crystal, space group, system, theory, result
Mg2Te3O8, C2/c, -, r²SCAN, shear modulus 35 GPa; Young's modulus 86 GPa
NiBe3, Fm-3m, "(100) facet, no spin", r²SCAN, surface energy 2.4 J/m²
Pb2Al6SnSi6O24, P-3, -, HSE06, computed band gap 5.1 eV
KPtSi, P6_3/mmc, -, r²SCAN, shear modulus 9 GPa; Young's modulus 26 GPa